DFT results

SiOCH, modeled as methylated amorphous SiO2 with 2.8 Si-CH3 and 1.4 OH per nm², dicarbonyl(cyclopentadienyl)(ethyl)ruthenium adsorbed, supercell area of 1.45 nm² by transition-state theory on ωB97M-V//r2SCAN+rVV10 (remark: not checked against measurements; one patch of a glass that a learned potential made; the slab may have a lower form) → Arrhenius E_des for intact molecular desorption at 250 °C 0.67 eV, log10 of the rate constant for non-dissociative desorption in s⁻¹ at 150 °C 10.4, log10 of the rate constant for non-dissociative desorption in s⁻¹ at 250 °C 12.0, log10 of the rate constant for non-dissociative desorption in s⁻¹ at 350 °C 13.0
amorphous Si3N4 with 4.3 NH2 and 4.3 NH per nm², Mo(CO)6 adsorbed on a full inhibitor layer of butanoic acid (bound by nPrCOOH + NH2* → C4H7O2* + NH3; 4.3 per nm²), less one molecule per cell,, 1.16 nm² cell by transition-state theory on r2SCAN+rVV10 (remark: not checked against measurements; one patch of a glass that a learned potential made; the slab has a lower form; with estimated vibrations) → Arrhenius E_des for intact molecular desorption at 250 °C 0.53 eV, log10 of the pre-exponential factor for molecular desorption in s⁻¹ at 250 °C 16.4, log10 of the rate constant for non-dissociative desorption in s⁻¹ at 150 °C 10.0, log10 of the rate constant for non-dissociative desorption in s⁻¹ at 250 °C 11.3, log10 of the rate constant for non-dissociative desorption in s⁻¹ at 350 °C 12.1